According to DFT-r2SCAN, an O atom (bonded to 2 In and 1 Zn; 3.34 Å from the defect) at interstitial H (charge -1; as a hydroxyl; nearest metals Zn at 2.3 Å, Zn at 2.5 Å, In at 2.6 Å, In at 2.6 Å and Ga at 3.0 Å) in amorphous phase of InGaZnO4 (3 K/ps quench) (remark: not checked against measurements; a learned potential made the glass; it may ionize in a larger cell; metals trap two of the electrons, and in HSE06 such forms are almost never as stable as charge +1; without the cell's charged background, about 0.2 eV higher per unit of positive charge; with the core hole its sign may differ) has an initial-state oxygen 1s core-electron binding energy minus its mean value in the film without defects of -0.73 eV and a defect-induced initial-state shift in the O 1s binding energy of the same atom of 0.01 eV.